Calculations on a nanosheet of CdCl2 (+2% equibiaxial in-plane strain) with DFT-HSE06 yield an electron affinity (EA) of 3.50 eV.
With DFT-r2SCAN, we obtain for monoclinic GaY3N4 [Pm] an average volume per atom of 15.9 Å³/atom.
With DFT-PBE, we obtain for trigonal ordered Sc0.5Ga0.5N [P3m1] (using the ScInN2 cell parameters) (remark: without LO-TO splitting) an ω_max(Γ) of 514 cm⁻¹.
With DFT-PBEsol, we obtain for VH2 [Fm-3m] (on the lattice of TiH2) (remark: without LO-TO splitting) an ω_max(Γ) of 1178 cm⁻¹.
Calculations on MoNbTi2O8 [C2/m] (at 4 GPa) with DFT-PBEsol yield an average volume per atom of 10.7 Å³/atom.
With PBE0, we obtain for trigonal Hf3SSe5 [P3m1] a calculated smallest direct gap of 2.706 eV.
Calculations on orthorhombic Tl2Ga2SeTe3 [Fmm2] with rev-vdW-DF2 (remark: doubtful: it includes the strain energy of another functional's geometry) yield a heat of formation of -0.39 eV/atom.
Calculations on CuNbO3 [Cmcm] with MACE-MPA-0 (machine-learned potential) yield a heat of formation of -1.88 eV/atom.
With DFT-HSE06, we obtain for rhombohedral CdCu3SnSiO8 [R3m] a calculated band-gap energy of 2.90 eV.
Calculations on a nanosheet of PtZrTiS6 with DFT-HSE06 yield a calculated band-gap energy of 1.75 eV.
With DFT-PBEsol, we obtain for orthorhombic CoNiGe2 [Pmn2_1] a calculated band-gap energy of 0.00 eV.
Calculations on rhombohedral Ag2TiWS6 [R3] (using the Ag2HfWS6 cell parameters) with DFT-PBE yield a calculated band-gap energy of 0.42 eV.